3C-SiC in F-43m, O on C's site next to a vacancy of Si, 3C polytype, charge -1, spin 1/2, about Cs symmetry, nucleus: C with 3 Si at 1.83 Å, with the most spin
functional: r²SCAN on HSE06 geometries
remark: in a test radical the isotropic part was over 25% off the all-electron value
isotropic ¹³C hyperfine coupling constant: 170 MHz
dipolar part of the ¹³C hyperfine interaction, (A∥ − A_iso)/2: 57.5 MHz